TiV₅ (C2/m), Hf_{Ti} defect, 1-in-4 replacement; DFT-r2SCAN; cell parameter a 4.360 Å; lattice constant b 12.77 Å; lattice constant c 3.039 Å; ⟨d_NN⟩ (dopant site, 14-fold coordination) 2.893 Å; ΔV/V (per-atom volumes) 1.545 %
BaAgBi (P6̄m2), neutral V_{Bi} defect, 24-atom simulation cell; DFT-r2SCAN; mean density of states in a window of roughly ±0.4 eV centred on E_F 0.269 states/eV per atom
LaNb2O6 (C2/m), (110) surface, 11.0 Å film; BEEF-vdW; mean density of states in a window of roughly ±0.2 eV centred on E_F 0.224 states/eV per atom
ordered Ge₀.₁₂₅Si₀.₈₇₅ (Pmma); DFT-r2SCAN; cell parameter a 3.867 Å; lattice constant b 7.737 Å; lattice constant c 10.91 Å
BaNi2Si (R-3m), (10-10) surface, 11.6 Å film; MACE-MPA-0 (machine-learned potential); surface energy σ 1.16 J m-2
InBP2 (R3m), Ga substituting for In (site 2 of 2), 1 in 8; OFR2; mean density of states in a window of roughly ±0.4 eV centred on E_F 0.068 states/eV per atom
ordered InTe₀.₂₅S₀.₇₅ (Pm), Bi_{Te} defect, 1-in-4 replacement; DFT-HSE06 (remark: doubtful: it includes the strain energy of another functional's geometry); ΔE_sub 1.99 eV
Mn4FePt3 (Pmmm); DFT-PBEsol; volume per atom 13.6 Å3/atom
Pd₁₄CuBi (Amm2), neutral Cu_{Pd} defect (site 6 of 7), 32-atom simulation cell; DFT-PBEsol; mean density of states in a window of roughly ±0.4 eV centred on E_F 1.277 states/eV per atom
C15 TaCr₂, Mo_{Ta} defect, 25% Mo doping; DFT-PBEsol; mean density of states in a window of roughly ±0.4 eV centred on E_F 1.178 states/eV per atom
SnHfGe₂O₇ (C2), neutral Fᵢ defect, vs. pure elements, 33 atoms/cell; r2SCAN+D3(BJ); ΔE_f -2.43 eV
LaZnSi (112̄0) (P6̄m2), film thickness 16.7 Å; r2SCAN+SOC; workfunction 3.45 eV
OsHBr2Cl4 (C2/m); HSE06+D3; net magnetic moment μ 0.38 μB per atom
IrRhZnSn (F-43m), (110) surface, 11.0 Å film; DFT-HSE06; calculated bandgap energy 0.00 eV
Fr₃Bi (110) (Fm3̄m), film thickness 13.3 Å; DFT-HSE06 (remark: doubtful: this k-mesh is coarse for a metal); electron affinity χ 2.14 eV
ordered Ga₀.₄Al₀.₆As₀.₄Sb₀.₆ (R3m); DFT-HSE06; calculated largest energy gap near the Fermi level 0.473 eV; calculated highest occupied to lowest unoccupied eigenvalue gap 0.473 eV
V₃C (100) (Pmmn), film thickness 4.1 Å; DFT (LDA); mean density of states in a window of roughly ±0.2 eV centred on E_F 1.223 states/eV per atom
WIrO6 (Fm-3m), Mo substituting for W, 1 in 4; HSE12s (remark: doubtful); spin polarization ratio near the Fermi energy 2.27 %; net magnetic moment of the simulation cell (spin only) 11.29 Bohr magnetons; largest atomic spin magnetic moment 1.242 Bohr magnetons
Mg₄IrCu₂, (0001) surface slab, roughly 14 angstroms thick, using the ordered phase's crystallographic axes, outermost magnesium atoms replaced by cadmium; DFT-PBEsol; workfunction 4.07 eV
Sr4Zn3SF13 (P1), far pair; DFT-HSE06; calculated highest occupied to lowest unoccupied eigenvalue gap 4.328 eV
Al₄Zr₂C₅ (R3̄m), La_{Zr} defect, 1-in-8 replacement; r2SCAN+SOC; ΔE_sub 3.87 eV
ordered In₀.₈Ga₀.₂P (100) (I4̄), film thickness 9.1 Å; r2SCAN+D3(BJ)-ATM (remark: doubtful: it includes the strain energy of another functional's geometry); surface energy σ 1.16 J m-2
InAl₅As₆ (C2), neutral As_{In} defect, 48-atom simulation cell; DFT-HSE06; mean outward NN displacement Δr around the defect -0.002 Å; maximum change in position of a host atom 0.013 Å
BaCaBiBr (R-3m), (10-11) surface, 13.5 Å film; DFT-r2SCAN; electron affinity χ 1.72 eV